First-principles data

Se4Tl2UY (space group P2/m) by r2SCAN+rVV10 => mean Bader basin volume (Tl) 30.9 Å³, mean Bader basin volume (Y) 15.5 Å³, mean Bader basin volume (U) 22.3 Å³, mean Bader basin volume (Se) 33.7 Å³
EuGe3 (space group P63/mmc) by DFT (r2SCAN) => mean Bader basin volume (Eu) 19.9 Å³, mean Bader basin volume (Ge) 22.4 Å³
O3PbS (space group P21/m) by DFT (r2SCAN) => mean Bader basin volume (Pb) 20.8 Å³, mean Bader basin volume (S) 10.2 Å³, mean Bader basin volume (O) 14.2 Å³
CsPdTe (space group C2/m) by r2SCAN+rVV10 => mean Bader basin volume (Cs) 39.4 Å³, mean Bader basin volume (Pd) 24.2 Å³, mean Bader basin volume (Te) 42.0 Å³
Ni3P2S8 (space group P-3m1) by r2SCAN+rVV10 => mean Bader basin volume (Ni) 12.2 Å³, mean Bader basin volume (P) 10.3 Å³, mean Bader basin volume (S) 25.7 Å³
P2Pd8Te (space group C2/m) by DFT (r2SCAN) => mean Bader basin volume (Pd) 15.6 Å³, mean Bader basin volume (P) 12.3 Å³, mean Bader basin volume (Te) 20.8 Å³
CaP2Zn2 (space group P-3m1) by DFT (r2SCAN) => mean Bader basin volume (Ca) 13.4 Å³, mean Bader basin volume (Zn) 13.9 Å³, mean Bader basin volume (P) 26.9 Å³
Pt7SnGe2 (space group I4/mmm) by DFT (r2SCAN) => mean Bader basin volume (Pt) 18.4 Å³, mean Bader basin volume (Sn) 13.7 Å³, mean Bader basin volume (Ge) 10.8 Å³
Sc6SnAs3P2 (space group C2/m) by DFT (r2SCAN) => mean Bader basin volume (Sc) 11.2 Å³, mean Bader basin volume (Sn) 33.5 Å³, mean Bader basin volume (As) 30.1 Å³, mean Bader basin volume (P) 28.8 Å³
LaPd2Sn2 (space group P21/m) by DFT (r2SCAN) => mean Bader basin volume (La) 23.6 Å³, mean Bader basin volume (Pd) 22.5 Å³, mean Bader basin volume (Sn) 22.7 Å³
TiV4W3 (space group P4/mmm) by DFT (r2SCAN) => mean Bader basin volume (Ti) 10.6 Å³, mean Bader basin volume (V) 11.2 Å³, mean Bader basin volume (W) 20.5 Å³
MgN6Sc2Ta3 (space group C2/m) by DFT (r2SCAN) => mean Bader basin volume (Mg) 4.5 Å³, mean Bader basin volume (Sc) 8.5 Å³, mean Bader basin volume (Ta) 10.9 Å³, mean Bader basin volume (N) 12.3 Å³
Cl8Cu2KMo (space group P-1) by r2SCAN+U+rVV10 => mean Bader basin volume (K) 21.8 Å³, mean Bader basin volume (Cu) 13.3 Å³, mean Bader basin volume (Mo) 12.5 Å³, mean Bader basin volume (Cl) 28.9 Å³
As2Ba2Mn (space group Ibam) by r2SCAN+rVV10 => mean Bader basin volume (Ba) 29.6 Å³, mean Bader basin volume (Mn) 14.2 Å³, mean Bader basin volume (As) 39.4 Å³
Br6HgIr (space group C2/m) by r2SCAN+rVV10 => mean Bader basin volume (Hg) 22.1 Å³, mean Bader basin volume (Ir) 15.7 Å³, mean Bader basin volume (Br) 31.8 Å³
DyPbPd (space group P-62m) by DFT (r2SCAN) => mean Bader basin volume (Dy) 17.4 Å³, mean Bader basin volume (Pd) 23.5 Å³, mean Bader basin volume (Pb) 26.5 Å³
RhP3 (space group Im-3) by DFT (r2SCAN) => mean Bader basin volume (Rh) 15.7 Å³, mean Bader basin volume (P) 16.2 Å³
C3OS3Sc8 (space group R-3m) by DFT (r2SCAN) => mean Bader basin volume (Sc) 11.1 Å³, mean Bader basin volume (C) 19.5 Å³, mean Bader basin volume (O) 14.2 Å³, mean Bader basin volume (S) 23.8 Å³
GaMg6Pd3 (space group Cmc21) by DFT (r2SCAN) => mean Bader basin volume (Mg) 7.1 Å³, mean Bader basin volume (Pd) 34.9 Å³, mean Bader basin volume (Ga) 31.6 Å³
CuInSc (space group Pmma) by DFT (r2SCAN) => mean Bader basin volume (Sc) 12.0 Å³, mean Bader basin volume (Cu) 19.0 Å³, mean Bader basin volume (In) 24.6 Å³
O4Sc2Sr (space group C2/c) by DFT (r2SCAN) => mean Bader basin volume (Sr) 17.1 Å³, mean Bader basin volume (Sc) 8.5 Å³, mean Bader basin volume (O) 14.9 Å³
Au6PdV (space group P4/mmm) by DFT (r2SCAN) => mean Bader basin volume (V) 10.7 Å³, mean Bader basin volume (Pd) 15.8 Å³, mean Bader basin volume (Au) 18.2 Å³
Br7Cs2KSn2 (space group I4/mmm) by r2SCAN+rVV10 => mean Bader basin volume (Cs) 41.8 Å³, mean Bader basin volume (K) 28.1 Å³, mean Bader basin volume (Sn) 21.8 Å³, mean Bader basin volume (Br) 43.6 Å³
Ir2Rh5Zn (space group I4/mmm) by DFT (r2SCAN) => mean Bader basin volume (Rh) 14.2 Å³, mean Bader basin volume (Ir) 14.6 Å³, mean Bader basin volume (Zn) 10.6 Å³
C10H16B2Cl6P2 (space group Cmc21) by r2SCAN+rVV10 => mean Bader basin volume (C) 12.4 Å³, mean Bader basin volume (H) 6.5 Å³, mean Bader basin volume (B) 3.4 Å³, mean Bader basin volume (P) 9.7 Å³, mean Bader basin volume (Cl) 32.2 Å³
F6K2NaV (space group R-3m) by r2SCAN+U => mean Bader basin volume (K) 19.0 Å³, mean Bader basin volume (Na) 7.3 Å³, mean Bader basin volume (V) 7.6 Å³, mean Bader basin volume (F) 15.0 Å³
VCoRhGe (space group I-4m2) by DFT (r2SCAN) => mean Bader basin volume (V) 9.3 Å³, mean Bader basin volume (Co) 11.6 Å³, mean Bader basin volume (Rh) 16.0 Å³, mean Bader basin volume (Ge) 13.7 Å³
FeMgO6Sr2 (space group Fm-3m) by r2SCAN+U => mean Bader basin volume (Sr) 15.3 Å³, mean Bader basin volume (Mg) 4.3 Å³, mean Bader basin volume (Fe) 6.0 Å³, mean Bader basin volume (O) 12.5 Å³
EuLi2S4Si (space group I-42m) by DFT (r2SCAN) => mean Bader basin volume (Li) 3.8 Å³, mean Bader basin volume (Eu) 20.6 Å³, mean Bader basin volume (Si) 5.5 Å³, mean Bader basin volume (S) 31.6 Å³
CdIn2O6Ti (space group R3) by DFT (r2SCAN) => mean Bader basin volume (Cd) 14.4 Å³, mean Bader basin volume (In) 11.9 Å³, mean Bader basin volume (Ti) 7.1 Å³, mean Bader basin volume (O) 13.0 Å³
GeLa2Rh (space group P21/m) by DFT (r2SCAN) => mean Bader basin volume (La) 24.9 Å³, mean Bader basin volume (Rh) 27.9 Å³, mean Bader basin volume (Ge) 27.9 Å³
MoTe4Ti4 (space group I4/m) by DFT (r2SCAN) => mean Bader basin volume (Ti) 12.0 Å³, mean Bader basin volume (Mo) 18.9 Å³, mean Bader basin volume (Te) 35.0 Å³